Calculated properties

crystal  theory  remark  nearest Ta neighbor distance in the transition-state geometry of the most favorable hop [Å]  adatom height at the transition state of the easiest hop, relative to the clean surface's outermost atom [Å]  net Bader charge at the saddle point of the lowest-energy hopping path [e]  magnitude of the adatom's Hirshfeld spin moment at the transition state of the lowest-barrier hop [Bohr magnetons]
a single Mo adatom on Ta(110) with Sb in a quarter of its top layer  r²SCAN+rVV10  the added element's arrangement is assumed  2.30  1.27  -0.20  0.25